Calculated properties

r²SCAN run on CuHf2O5 (copper hafnium oxide) [Pnma] finished: density = 8.38 g/cm³, energy above competing phases = 122 meV/atom, cohesive energy = 6.77 eV/atom
vdW-DF3-opt2 run on BiB4N4 [R-3m] finished: density = 4.34 g/cm³, states at Fermi level = 0.099 per eV per atom
r2SCAN+rVV10 run on ordered CrSe1.5S0.5 [Pm] finished: density = 5.27 g/cm³, energy above competing phases = 76 meV/atom, cohesive energy = 3.78 eV/atom, states at Fermi level = 0.50 per eV per atom
r²SCAN run on Ga16Si [P42/n], no spin finished: density = 5.83 g/cm³, cohesive energy = 2.87 eV/atom, states at Fermi level = 0.196 per eV per atom